Simulation summary

We ran HSE06-D3(BJ) on r2SCAN+rVV10 geometries on one N2 molecule on free-standing monolayer h-BN with a divacancy (remark: r2SCAN+rVV10 missed its lab check on the few such cases measured; the molecule can also react with the sheet) and found that its adsorption energy E_ads in the physisorbed state (negative when bound) is -0.114 eV.
When the reaction AlCH3(g) → AlCH3* (adsorption of a growth species) on InN(0001):H (H-covered to 0.75 monolayer, 1.30 nm² periodic surface cell) is calculated with r2SCAN+rVV10 (remark: not checked against measurements), the adsorption energy E(surface + adsorbate) − E(surface) − E(free adsorbate) is -3.19 eV.